First-principles data

Within PET-OMat-S (machine-learned potential), ordered Al0.75In0.25P (P-43m) is found to have an energy of mixing from AlP and InP in the F-43m structure of 9.595 meV/atom.